## WSe2 monolayer on a polar CuBiP2Se6 monolayer, 2×2 on 1×1, polar layer lattice-matched by strain and polarized toward WSe2, contact on its copper side
HSE06 on r2SCAN+rVV10 geometries results
remark: not checked against measurements
calculated band gap: 1.70 eV